We ran r2SCAN+rVV10 on AlBN2 (space group P-6m2) and found that its volume is 11.3 Å^3/atom.